Simulation summary

Formula, Symmetry, Case, Theory, Calculated bandgap [eV]
tetragonal Sr3Zr2O7, I4/mmm, start: r²SCAN, GW (G₀W₀@r2SCAN), 5.47
tetragonal Zn2GeSiAs4, I-4, -, hybrid DFT (HSE06), 1.44